First-principles data

Task: estimate the rev-vdW-DF2 result for Si2H6 on CH3-covered C54 TiSi2(111) (Si-terminated, initially 10.3 CH3/nm²) (in-plane cell area 1.36 nm²) (remark: the surface itself rearranges; the layer rearranges into a lower form than its reference; an adsorbed state may be short-lived; the layer has a lower arrangement that the search missed; may include a further rebuilding of the surface).
Answer: longest intra-adsorbate Si-H bond length 1.50 angstrom and r(Si–Si) within the adsorbate 2.35 angstrom